Computed values

Ga2In2BSb5 (I-4m2, No. 119) by DFT-HSE06 => volume 29 Å³/atom
PdCaSi (P4/nmm, No. 129) by DFT (LDA) => density of states within about 0.2 eV of the Fermi level 0.581 states/eV per atom